Calculated properties

Formula & Space group & Functional & Result \\
\hline
CoFe$_2$O$_9$Sr$_3$ & C2/m, No. 12 & r²SCAN+U & mean Bader basin volume (Sr) 15.1 Å³; mean Bader basin volume (Co) 7.0 Å³; mean Bader basin volume (Fe) 6.6 Å³; mean Bader basin volume (O) 11.8 Å³ \\
CuGe$_2$Nd$_2$O$_8$ & Cm, No. 8 & r²SCAN+U & mean Bader basin volume (Nd) 16.4 Å³; mean Bader basin volume (Cu) 10.3 Å³; mean Bader basin volume (Ge) 7.3 Å³; mean Bader basin volume (O) 13.7 Å³ \\
Ba$_2$Sn$_3$Zn & Fmmm, No. 69 & DFT (r2SCAN) & mean Bader basin volume (Ba) 30.7 Å³; mean Bader basin volume (Zn) 24.5 Å³; mean Bader basin volume (Sn) 38.5 Å³ \\
Ag$_2$Br$_6$Tc & R-3, No. 148 & r²SCAN+rVV10 & mean Bader basin volume (Ag) 20.6 Å³; mean Bader basin volume (Tc) 13.9 Å³; mean Bader basin volume (Br) 30.8 Å³ \\
AsBiK$_2$Yb$_2$ & P4mm, No. 99 & r²SCAN+rVV10 & mean Bader basin volume (K) 26.4 Å³; mean Bader basin volume (Yb) 21.1 Å³; mean Bader basin volume (Bi) 63.9 Å³; mean Bader basin volume (As) 54.2 Å³ \\
Ge$_7$Ni$_{12}$Sc$_2$ & P-6, No. 174 & DFT (r2SCAN) & mean Bader basin volume (Sc) 11.0 Å³; mean Bader basin volume (Ni) 12.2 Å³; mean Bader basin volume (Ge) 14.9 Å³ \\
Al$_2$GaTa & I4/mmm, No. 139 & DFT (r2SCAN) & mean Bader basin volume (Ta) 20.6 Å³; mean Bader basin volume (Ga) 16.9 Å³; mean Bader basin volume (Al) 12.5 Å³ \\
I$_6$KNaPa & P-31c, No. 163 & r²SCAN+rVV10 & mean Bader basin volume (K) 22.8 Å³; mean Bader basin volume (Na) 10.0 Å³; mean Bader basin volume (Pa) 22.5 Å³; mean Bader basin volume (I) 56.1 Å³ \\
CoIrSi & P4/nmm, No. 129 & DFT (r2SCAN) & mean Bader basin volume (Co) 9.9 Å³; mean Bader basin volume (Ir) 18.1 Å³; mean Bader basin volume (Si) 9.1 Å³ \\
alpha-MoNiO$_4$ & C2/m, No. 12 & r²SCAN+U & mean Bader basin volume (Ni) 8.6 Å³; mean Bader basin volume (Mo) 9.3 Å³; mean Bader basin volume (O) 13.6 Å³ \\
YPt2Ge2 & P4/nmm & DFT (r2SCAN) & mean Bader basin volume (Y) 15.7 Å³; mean Bader basin volume (Pt) 23.0 Å³; mean Bader basin volume (Ge) 15.2 Å³ \\
As$_2$Ni$_7$Sb$_2$V & I4/mmm, No. 139 & DFT (r2SCAN) & mean Bader basin volume (V) 9.3 Å³; mean Bader basin volume (Ni) 12.4 Å³; mean Bader basin volume (Sb) 22.0 Å³; mean Bader basin volume (As) 20.6 Å³ \\
Al$_4$MnNi$_{15}$ & P4/mmm, No. 123 & DFT (r2SCAN) & mean Bader basin volume (Mn) 10.0 Å³; mean Bader basin volume (Ni) 12.7 Å³; mean Bader basin volume (Al) 5.0 Å³ \\
CuErIn & P-62m, No. 189 & DFT (r2SCAN) & mean Bader basin volume (Er) 16.9 Å³; mean Bader basin volume (Cu) 19.9 Å³; mean Bader basin volume (In) 24.1 Å³ \\
GaOPSr & P6$_3$mc, No. 186 & DFT (r2SCAN) & mean Bader basin volume (Sr) 18.0 Å³; mean Bader basin volume (Ga) 13.7 Å³; mean Bader basin volume (P) 29.6 Å³; mean Bader basin volume (O) 17.0 Å³ \\
Mn$_4$S$_8$Sr & R-3m, No. 166 & DFT (r2SCAN) & mean Bader basin volume (Sr) 21.1 Å³; mean Bader basin volume (Mn) 9.4 Å³; mean Bader basin volume (S) 27.6 Å³ \\